{"compound": "low-density a-InGaZnO4 (ρ = 4.75 g/cm³)", "system": "O atom (bonded to 1 In, 1 Ga and 1 Zn; 3.89 Å from the defect) at interstitial H (charge +1; as a hydroxyl; nearest metals Zn at 2.3 Å, Zn at 2.4 Å, In at 2.6 Å, Zn at 2.7 Å and Ga at 2.9 Å)", "method": "LAK on r2SCAN geometries", "remark": "such values missed their lab check; a learned potential made the glass", "NQCC C_Q for ¹⁷O [MHz]": -4.86}